Calculated properties

- beryllium telluride (F-43m), (110) face: r2SCAN VBM depth below vacuum (semi-local functional) 5.41 eV, electron affinity at the semilocal level 3.06 eV
- RbCdHfF<sub>7</sub> (Cmcm): r2SCAN total magnetic moment per atom 0.0 μ_B/atom